Mo(110), with half a layer of O in threefold hollows (2×1), Mo atom (bonded to 5 Cl) of intact adsorbed MoCl5, coverage 0.89 per nm² by r²SCAN on r²SCAN+rVV10 geometries (remark: partly dissociated, with a bond stretched by over 18%; at best metastable, as a reacted form is lower) => Mo Bader charge (ground state) 1.79 e, atoms-in-molecules (AIM) charge on Mo with the core vacancy present and its charge counted 1.46 e, ground-state spin moment on the molybdenum atom 1.62 μB, local spin magnetic moment on Mo in the core-hole state 2.43 μB, screening electrons gained by the adsorbate with the core hole (Bader count, which overstates charge transfer) 1.14